Computed values

B4MgSi (space group P6/mmm, #191); WC; N(E) within ~0.4 eV of EF: 0.158 states/eV per atom
gold tantalum fluoride AuTaF6 (space group P4_2/mcm, #132); r2SCAN0+SOC; atomic volume: 15.1 Å3/atom
Se2F (space group C2/m); rev-vdW-DF2; Poisson's ratio (Hill): 0.310
C3H6N8 (space group P-1, #2); r2SCAN+D3(BJ); d_max from C to its first coordination shell: 1.387 angstrom
intermetallic ReRu3 (space group P6_3/mmc, #194); DFT-PBEsol; formation energy per atom: -0.09 eV per atom
Ag2Bi2O4Se2Zr (space group I4/mmm, #139); r2SCAN+rVV10; directionally averaged hole effective mass (harmonic mean): 0.560 m_e
Cs5F4H (space group C2/m, #12); DFT-HSE06; calculated bandgap energy: 4.69 eV
intermetallic MnFe6Pd (space group Pmm2, #25); PET-OMat-S (machine-learned potential); lowest optical-branch frequency at the BZ center (negative for an imaginary mode): 78.34 cm⁻¹
calcium silver germanide CaAg6Ge2 (space group P4/mmm, #123); DFT-r2SCAN; atomic volume: 19.1 Å3/atom
Au2Ag6As (space group Immm); BEEF-vdW; atomic volume: 18.7 Å3/atom
C3H6CrN2O6 (space group P2_1/m, #11); DFT-r2SCAN (remark: doubtful); directionally averaged hole effective mass (harmonic mean): 5.341 m_e
BiSSeSr (space group R3m, #160); PET-OMat-S (machine-learned potential); lowest optical-branch frequency at the BZ center (negative for an imaginary mode): 60.91 cm⁻¹